Simulation summary

1. the reaction SiClN(CH3)2* → N(CH3)2* + SiCl* on Si-terminated C49-TiSi2(021) (axes a < c < b): optB88-vdW//rev-vdW-DF2 (remark: the same calculation in rev-vdW-DF2 missed its lab check) transition-state energy relative to the adsorbed reactant 0.33 eV
2. SiCl2N(CH3)2_ads → SiClN(CH3)2_ads + Cl_ads on silicon-terminated tetragonal MoSi2(112): optB88-vdW//rev-vdW-DF2 (remark: the same calculation in rev-vdW-DF2 missed its lab check) transition-state energy relative to the adsorbed reactant 0.24 eV
3. H-transfer step from adsorbed CH3C(CH3)OH to the W(110) surface, CH3C(CH3)OH* → CH3C(CH3)O* + H*: r2SCAN+rVV10//rev-vdW-DF2 (remark: the same calculation in rev-vdW-DF2 missed its lab check) transition-state energy relative to the adsorbed reactant 0.62 eV
4. the reaction CH3C(O)CHC(CH2)O* → CH3CCHC(CH2)O* + O* on Si-terminated NiSi2(111): RPBE//rev-vdW-DF2 transition-state energy relative to the adsorbed reactant 1.30 eV
5. surface reaction AlH(CH3)2Br* → AlH(CH3)2* + Br* on the Al-terminated γ-TiAl(110) surface: rev-vdW-DF2 (remark: this method missed its lab check; a bond is so stretched that an adsorbate may be little more than its pieces; the barrier may be far too high, as the path may not begin at the reactant's lowest pose; an earlier saddle may be higher) transition-state energy relative to the adsorbed reactant 0.48 eV
6. reaction Co(CO)* → Co* + CO* on Co/Si-terminated CoSi(100) precovered with 13.7 Si per nm², 1.17 nm² cell: optB88-vdW//rev-vdW-DF2 (remark: the same calculation in rev-vdW-DF2 missed its lab check on clean surfaces' barriers; the barrier may be too high, as the path starts above the reactants' lowest state; the saddle has no imaginary mode on a rigid slab) transition-state energy relative to the adsorbed reactant 1.60 eV
7. reaction Mo(CH2CHCH2)(Cp)* → Mo(Cp)* + CH2CHCH2* on Mo(111): rev-vdW-DF2 (remark: this method missed its lab check; the barrier may be too low, as DFT didn't follow the whole path) transition-state energy relative to the adsorbed reactant 0.30 eV
8. the reaction CCHC(CHC)CHC* → CCHCCHC* + CHC* on Ni(111): r2SCAN+rVV10//rev-vdW-DF2 (remark: the same calculation in rev-vdW-DF2 missed its lab check) transition-state energy relative to the adsorbed reactant 1.18 eV
9. H-transfer step from adsorbed CH2CHC(CCH)CHC to the Ru(10-15) surface, CH2CHC(CCH)CHC* → CHCHC(CCH)CHC* + H*: r2SCAN+rVV10//rev-vdW-DF2 (remark: the same calculation in rev-vdW-DF2 missed its lab check) transition-state energy relative to the adsorbed reactant 0.57 eV
10. CHNH(ads) → CH(ads) + NH(ads) on Mo3Si(110) with Si termination: r2SCAN+rVV10//rev-vdW-DF2 (remark: the same calculation in rev-vdW-DF2 missed its lab check) transition-state energy relative to the adsorbed reactant 0.97 eV
11. reaction AlCpI2* → AlCpI* + I* on Al-terminated θ-CuAl2(001): rev-vdW-DF2 (remark: this method missed its lab check; an adsorbate has partly split) transition-state energy relative to the adsorbed reactant 0.18 eV
12. the reaction Co(PF3)2* → Co(PF3)* + PF3* on Al/Co-terminated CoAl(110): r2SCAN+rVV10//rev-vdW-DF2 (remark: the same calculation in rev-vdW-DF2 missed its lab check; the energy of spin polarization is rev-vdW-DF2's; may be too high, as its change with spin is borrowed; an earlier saddle may be higher; the saddle is mainly another motion than the bond's breaking; the slab's lower magnetic state isn't used) transition-state energy relative to the adsorbed reactant 0.17 eV
13. decomposition of the CoI adsorbate to Co and I adatoms on silicon-terminated CoSi2(111): rev-vdW-DF2 (remark: this method missed its lab check) transition-state energy relative to the adsorbed reactant 0.34 eV
14. the reaction SiHOC(CF3)(CHC(CF3)(O))* → hfac* + SiH* on Ir(111), hfac: hexafluoroacetylacetonate: r2SCAN+rVV10//rev-vdW-DF2 (remark: the same calculation in rev-vdW-DF2 missed its lab check) transition-state energy relative to the adsorbed reactant 0.73 eV
15. the reaction C2H2* → CHC* + H* on Al/Rh-terminated RhAl(110): r2SCAN+rVV10//rev-vdW-DF2 (remark: the same calculation in rev-vdW-DF2 missed its lab check) transition-state energy relative to the adsorbed reactant 1.56 eV, apparent activation energy relative to the gas-phase reactant -1.11 eV
16. cleavage of SiH3SiH2SiH2* into SiH2SiH2* and SiH3* on MnP-type RhSi(011) terminated by Si (axis convention b < a < c): optB88-vdW//rev-vdW-DF2 (remark: the same calculation in rev-vdW-DF2 missed its lab check) transition-state energy relative to the adsorbed reactant 0.60 eV
17. surface reaction CCHCHCHC(ads) → CCHCHCC(ads) + H(ads) on Al/Ni-terminated NiAl(110) initially covered with 8.5 O adatoms per nm², 0.94 nm² cell: optB88-vdW//rev-vdW-DF2 (remark: the same calculation in rev-vdW-DF2 missed its lab check on clean surfaces' barriers; the layer rearranges into a higher form than its reference, and a lower one may exist; the surface itself rearranges) transition-state energy relative to the adsorbed reactant 2.43 eV, activation energy of the reverse reaction from the separately adsorbed products 1.03 eV
18. the reaction Al(CH3CH(CH2)CH3)(acac)* → Al(acac)* + CH3CH(CH2)CH3* on Al/Ir-terminated IrAl(110), acac: acetylacetonate: r2SCAN+rVV10//rev-vdW-DF2 (remark: the same calculation in rev-vdW-DF2 missed its lab check) transition-state energy relative to the adsorbed reactant 1.03 eV
19. H-transfer step from adsorbed CH3N(CH2)CH3 to the Cu(111) surface, CH3N(CH2)CH3* → CH3N(CH)CH3* + H*: RPBE//rev-vdW-DF2 transition-state energy relative to the adsorbed reactant 1.09 eV
20. dissociation of adsorbed Hacac into adsorbed acac and H on Rh(111), Hacac: acetylacetone (enol), acac: acetylacetonate: r2SCAN+rVV10//rev-vdW-DF2 (remark: the same calculation in rev-vdW-DF2 missed its lab check; the slab's lower magnetic state isn't used) transition-state energy relative to the adsorbed reactant 0.82 eV, apparent activation energy relative to the gas-phase reactant -1.25 eV
21. Si2H6(ads) → 2 SiH3(ads) on NbSi2(10-12) with Si termination: r2SCAN+rVV10//rev-vdW-DF2 (remark: the same calculation in rev-vdW-DF2 missed its lab check; it probably has a faster way to split; the saddle is mainly another motion than the bond's breaking) transition-state energy relative to the adsorbed reactant 0.22 eV, apparent activation energy relative to the gas-phase reactant -0.77 eV
22. reaction Mo((CH3)3CN)2(N(CH3)2)2(NH3)* → Mo((CH3)3CN)2(N(CH3)2)2* + NH3* on Mo/N-terminated β-Mo2N(001): r2SCAN+rVV10//rev-vdW-DF2 (remark: the same calculation in rev-vdW-DF2 missed its lab check; the program warned about an electronic state) transition-state energy relative to the adsorbed reactant 0.55 eV
23. reaction TaCp(CO)3* → TaCp(CO)2* + CO* on Si-terminated TaSi2(10-12): r2SCAN+rVV10//rev-vdW-DF2 (remark: the same calculation in rev-vdW-DF2 missed its lab check; the surface itself rearranges; the barrier may be far too high, as the path may not begin at the reactant's lowest pose; an earlier saddle may be higher) transition-state energy relative to the adsorbed reactant 0.90 eV
24. SiI3N(CH3)2* dissociation into N(CH3)2* + SiI3* on the silicon-terminated (210) surface of TiSi (b < c < a setting): RPBE//rev-vdW-DF2 (remark: only an estimate, as no saddle converged; further bonds break past the saddle) transition-state energy relative to the adsorbed reactant 1.16 eV, apparent activation energy relative to the gas-phase reactant 1.24 eV
25. surface reaction N(CH3)2_ads → CH3NCH2_ads + H_ads on NiSi(111), Ni/Si termination: rev-vdW-DF2 (remark: this method missed its lab check) transition-state energy relative to the adsorbed reactant 0.92 eV
26. surface decomposition of AlClI2* to AlI2* + Cl* on the Al termination of Al3Ti(110): RPBE//rev-vdW-DF2 transition-state energy relative to the adsorbed reactant 0.16 eV, apparent activation energy relative to the gas-phase reactant -1.16 eV
27. SiHN(CH3)2* -> SiN(CH3)2* + H* on δ-Ni2Si(100) with Ni termination, in the b < a < c setting: RPBE//rev-vdW-DF2 transition-state energy relative to the adsorbed reactant 0.22 eV
28. SiH3OH* → SiH3* + OH* on Si-terminated tetragonal WSi2(112): r2SCAN+rVV10//rev-vdW-DF2 (remark: the same calculation in rev-vdW-DF2 missed its lab check) transition-state energy relative to the adsorbed reactant 0.49 eV, apparent activation energy relative to the gas-phase reactant -0.23 eV
29. the reaction HCl* → Cl* + H* on Ru/Si-terminated CsCl-type RuSi(110): rev-vdW-DF2 (remark: this method missed its lab check) transition-state energy relative to the adsorbed reactant 0.06 eV, apparent activation energy relative to the gas-phase reactant -0.19 eV